LAK ΔSCF on r2SCAN geometries gives a Zn atom (neighbours O at 1.92, 1.97, 2.10 and 2.35 Å; H at 1.64 Å; nearest metal Zn at 2.78 Å; 1.64 Å from the defect) at an O vacancy holding two H (charge 0; as two H on metals; the missing O was bonded to 1 In and 3 Zn; nearest metals Zn at 1.9 Å, Zn at 1.9 Å, In at 2.1 Å, Zn at 2.2 Å and In at 3.6 Å) in a-InGaZnO (In:Ga:Zn = 5:1:6) (remark: not checked against measurements; a learned potential made the glass) a Zn 2p binding energy relative to the average for zinc in the defect-free film of -0.04 eV.